First-principles data

With r2SCAN+rVV10, we obtain for Y2SbO5 (P-1) a ρ of 5.70 g/cc, a decomposition energy (negative if stable) of 79 meV atom⁻¹ and a cohesive energy per atom of 6.28 eV/atom.
Calculations on rhombohedral GaBiO3 (R3c, #161) with DFT (r2SCAN) yield a ρ of 8.95 g/cc, a decomposition energy (negative if stable) of 51 meV atom⁻¹ and a cohesive energy per atom of 4.38 eV/atom.
With DFT (r2SCAN), we obtain for Mn2FeGa (P4/mmm) a ρ of 7.35 g/cc, a decomposition energy (negative if stable) of 35 meV atom⁻¹, a cohesive energy per atom of 3.61 eV/atom and an electronic DOS g(EF) of 0.58 per eV per atom.
With DFT (r2SCAN), we obtain for Ba2RuO3N (Immm) a ρ of 6.86 g/cc, a decomposition energy (negative if stable) of 100 meV atom⁻¹, a cohesive energy per atom of 5.22 eV/atom and an electronic DOS g(EF) of 0.29 per eV per atom.